DFT results

| compound | space group | theory | remark | result |
|---|---|---|---|---|
| Cd<sub>3</sub>O<sub>2</sub>Cl<sub>2</sub> | P2<sub>1</sub>/c, no. 14 | r²SCAN | - | band gap pressure coefficient 24.4 meV/GPa; calculated volumetric deformation potential of the energy gap -1.81 eV; calculated hydrostatic deformation potential of the lowest direct gap (dE/d ln V) -2.25 eV; incompressibility K 74.3 GPa |
| hafnium pyrovanadate | Pa-3, no. 205 | r²SCAN | - | band gap pressure coefficient 24.3 meV/GPa; calculated volumetric deformation potential of the energy gap -1.91 eV; calculated hydrostatic deformation potential of the lowest direct gap (dE/d ln V) -1.51 eV; incompressibility K 78.7 GPa |
| C<sub>5</sub>H<sub>8</sub>CuO<sub>5</sub> | P2<sub>1</sub>/c, no. 14 | r2SCAN+rVV10 | - | band gap pressure coefficient -4.1 meV/GPa; calculated volumetric deformation potential of the energy gap 0.09 eV; calculated hydrostatic deformation potential of the lowest direct gap (dE/d ln V) 0.06 eV; logarithmic derivative of the magnetic moment with respect to volume -0.01; incompressibility K 22.0 GPa |
| Ba<sub>2</sub>VO<sub>4</sub> | I4/mmm, no. 139 | r2SCAN+U | - | band gap pressure coefficient -28.8 meV/GPa; calculated volumetric deformation potential of the energy gap 2.90 eV; calculated hydrostatic deformation potential of the lowest direct gap (dE/d ln V) 2.39 eV; logarithmic derivative of the magnetic moment with respect to volume 0.52; incompressibility K 101 GPa |
| Rb<sub>3</sub>V<sub>2</sub>Br<sub>9</sub> | P6<sub>3</sub>/mmc, no. 194 | r2SCAN+U+rVV10 | - | band gap pressure coefficient -108 meV/GPa; calculated volumetric deformation potential of the energy gap 1.86 eV; calculated hydrostatic deformation potential of the lowest direct gap (dE/d ln V) 1.31 eV; logarithmic derivative of the magnetic moment with respect to volume 0.05; incompressibility K 17.3 GPa |
| Cu<sub>2</sub>ZnSiTe<sub>2</sub>Se<sub>2</sub> | Fmm2, no. 42 | r²SCAN | - | band gap pressure coefficient 20.4 meV/GPa; calculated volumetric deformation potential of the energy gap -1.27 eV; calculated hydrostatic deformation potential of the lowest direct gap (dE/d ln V) -1.61 eV; incompressibility K 62.5 GPa |
| SrGeVO5 | C2/c | r2SCAN+U | - | band gap pressure coefficient -14.1 meV/GPa; calculated volumetric deformation potential of the energy gap 1.81 eV; calculated hydrostatic deformation potential of the lowest direct gap (dE/d ln V) 1.79 eV; logarithmic derivative of the magnetic moment with respect to volume 0.38; incompressibility K 128 GPa |
| SrMgCr<sub>2</sub>O<sub>8</sub> | P-3m1, no. 164 | r²SCAN | - | band gap pressure coefficient 4.0 meV/GPa; calculated volumetric deformation potential of the energy gap -0.27 eV; calculated hydrostatic deformation potential of the lowest direct gap (dE/d ln V) -0.27 eV; incompressibility K 68.2 GPa |
| MoO<sub>2</sub>Cl<sub>2</sub>·H<sub>2</sub>O | Pmn2<sub>1</sub>, no. 31 | r2SCAN+rVV10 | - | band gap pressure coefficient -59.6 meV/GPa; calculated volumetric deformation potential of the energy gap 1.34 eV; calculated hydrostatic deformation potential of the lowest direct gap (dE/d ln V) 1.49 eV; incompressibility K 22.6 GPa |
| NaSmCoWO<sub>6</sub> | P2<sub>1</sub>, no. 4 | r2SCAN+U | 4f levels left out; 4f moments left out | band gap pressure coefficient -20.7 meV/GPa; calculated volumetric deformation potential of the energy gap 2.96 eV; calculated hydrostatic deformation potential of the lowest direct gap (dE/d ln V) 2.66 eV; logarithmic derivative of the magnetic moment with respect to volume 0.02; incompressibility K 143 GPa |
| ordered AgTe<sub>0.5</sub>S<sub>1.5</sub> | Cmc2<sub>1</sub>, no. 36 | r2SCAN+rVV10 | - | band gap pressure coefficient -23.7 meV/GPa; calculated volumetric deformation potential of the energy gap 0.70 eV; calculated hydrostatic deformation potential of the lowest direct gap (dE/d ln V) -1.89 eV; incompressibility K 29.6 GPa |
| Zr<sub>2</sub>N<sub>2</sub>Te | Immm, no. 71 | r²SCAN | - | band gap pressure coefficient 30.9 meV/GPa; calculated volumetric deformation potential of the energy gap -3.57 eV; calculated hydrostatic deformation potential of the lowest direct gap (dE/d ln V) -3.32 eV; incompressibility K 116 GPa |
| ZnSnTeO<sub>6</sub> | P321, no. 150 | r²SCAN | - | band gap pressure coefficient 32.9 meV/GPa; calculated volumetric deformation potential of the energy gap -5.16 eV; calculated hydrostatic deformation potential of the lowest direct gap (dE/d ln V) -5.16 eV; incompressibility K 157 GPa |
| Ba3F8 | Cm | r²SCAN | - | band gap pressure coefficient -19.0 meV/GPa; calculated volumetric deformation potential of the energy gap 0.59 eV; calculated hydrostatic deformation potential of the lowest direct gap (dE/d ln V) 0.50 eV; logarithmic derivative of the magnetic moment with respect to volume 0.02; incompressibility K 30.9 GPa |
| SrFeCr2O8 | C2/m | r2SCAN+U | - | band gap pressure coefficient -39.8 meV/GPa; calculated volumetric deformation potential of the energy gap 2.73 eV; calculated hydrostatic deformation potential of the lowest direct gap (dE/d ln V) 2.24 eV; logarithmic derivative of the magnetic moment with respect to volume -0.15; incompressibility K 68.6 GPa |
| Y2MnFeO6 | P21/c | r2SCAN+U | - | band gap pressure coefficient -15.4 meV/GPa; calculated volumetric deformation potential of the energy gap 2.75 eV; logarithmic derivative of the magnetic moment with respect to volume 0.26; incompressibility K 179 GPa |